DFT results

The band of the C-C stretch of CH bonded to two C and Hf (mixed with the bend of CH bonded to two C and Hf; the higher in wavenumber of 2 such; 4 modes per cell) at the reacting site before the step O-Hf(C5H5)2Cl* + H2O → O-Hf(C5H5)2(OH)* + HCl (earlier: HfCp2Cl2 binds at O-H and loses Cl as HCl) on low-cristobalite SiO2(101) (single-silanol coverage: 4.9 nm⁻²) (computational cell 1.6 nm² in area) was studied in r2SCAN+rVV10 (remark: not checked against measurements), where its out-of-plane IR intensity per cell equals 1.2 km/mol.
Within rev-vdW-DF2, the band of the scissor of NH2 bonded to Si (one mode per cell) at the reacting site before the step N-H* + N-HfCl3* → (N)2HfCl2* + HCl (earlier: HfCl4 binds at N-H and loses Cl as HCl) on β-phase Si3N4 (0001) surface with areal densities of 6.0 NH2/nm² and 6.0 NH/nm² (computational cell 1.5 nm² in area) (remark: not checked against measurements) is found to have an out-of-plane IR intensity per cell of 18 km/mol.
Within r2SCAN+rVV10, the band of the twist of GeH2 bonded to Ge and Si (one mode per cell) at the reacting site after the step Ge2H6(g) → Ge2H5* + H* (at two bonded surface atoms (bare Si and bare Si)) on otherwise hydrogen-terminated Si(110) surface (computational cell 1.3 nm² in area) (remark: not checked against measurements; the product may have lower forms) is found to have an out-of-plane IR intensity per cell of 11 km/mol.
The band of the Ga-O stretch of O bonded to Ga and Si (mixed with the antisymmetric Si-O stretch of O bonded to Ga and Si; the higher in wavenumber of 2 such; one mode per cell) at the reacting site after the step O-H* + O-SiMe2(NMe2)* → (O)2SiMe2* + HNMe2 (earlier: SiMe2(NMe2)2 binds at O-H and loses NMe2 as HNMe2) on a-InGaZnO4 (6.9 OH/nm²) (computational cell 1.2 nm² in area) was studied in GGA-PBEsol (remark: not checked against measurements; one small patch, and a learned potential made the glass; the product may have lower forms; rough, from few k-points), where its total in-plane IR intensity per cell (both components added) equals 15 km/mol.